fluorite-type platinum dialuminide was studied in LAK (remark: not checked against measurements), where its AFS (sum of spin-up and spin-down) equals 37.4 Å⁻², its average carrier speed at the Fermi level equals 11.3 ×10⁵ m/s and its N(EF) equals 0.375 states/(eV atom). the Br + In system (two neutral atoms in free space) (lowest state identified, atoms colliding head-on, vs. initial relative kinetic energy) was studied in scalar-relativistic CCSD(T) (remark: not checked against measurements), where its r_min at 1 eV equals 1.890 Å, its r_min at 3 eV equals 1.818 Å, its r_min at 10 eV equals 1.657 Å, its r_min at 30 eV equals 1.435 Å, its r_min at 100 eV equals 1.152 Å and its r_min at 300 eV equals 0.913 Å.